{"compound": "K₂AgNbS₄", "space_group": "Fddd, orthorhombic", "method": "r2SCAN meta-GGA", "harmonic average of the effective mass of holes over crystal directions [m_e]": 1.421}
{"compound": "MoSeTe", "space_group": "Cm, monoclinic", "system": "two-dimensional crystal, 2-layer", "method": "rev-vdW-DF2", "harmonic average of the effective mass of holes over crystal directions [m_e]": 0.830}
{"compound": "Bi₃Sb₃Se₅S₄", "system": "two-dimensional crystal", "method": "DFT (PBE)", "harmonic average of the effective mass of holes over crystal directions [m_e]": 1.413, "mixing energy relative to isostructural BiSbS₃ and BiSbSe₃ sheets [meV/atom]": 0.853}
{"compound": "Al4Sb3As", "space_group": "P-43m", "method": "DFT-LDA", "harmonic average of the effective mass of holes over crystal directions [m_e]": 0.154}